DFT results

- Fr$_{2}$(O$_{2}$)F$_{6}$ (P1): r²SCAN E(VB) − E(VB−1) 0.28 eV
- K$_{2}$Ca(SO$_{4}$)$_{2}$ (R-3m): r²SCAN E(VB) − E(VB−1) 0.00 eV
- BaAg$_{2}$O$_{4}$ (I4$_{1}$/a): r²SCAN E(VB) − E(VB−1) 0.00 eV
- Ba$_{3}$ScBi$_{3}$ (P2$_{1}$/c): r2SCAN+rVV10 E(VB) − E(VB−1) 0.00 eV
- half-Heusler NbFeSb: r²SCAN E(VB) − E(VB−1) 0.00 eV
- KCdGeBr5 (C2/c): r2SCAN+rVV10 E(VB) − E(VB−1) 0.54 eV
- Rb3PrSm2Te6 (C2/m): r2SCAN+rVV10 E(VB) − E(VB−1) 0.00 eV
- LiTlPbF$_{6}$ (P312): r²SCAN E(VB) − E(VB−1) 1.47 eV
- Ba2Sc2O5 (P4/mmm): r²SCAN E(VB) − E(VB−1) 0.03 eV
- TlCdAsBr$_{6}$ (P312): r2SCAN+rVV10 E(VB) − E(VB−1) 0.74 eV
- Zn$_{4}$B$_{6}$O$_{13}$ (I-43m): r²SCAN E(VB) − E(VB−1) 0.00 eV
- SrAgVO4 (P21/m): r²SCAN E(VB) − E(VB−1) 0.09 eV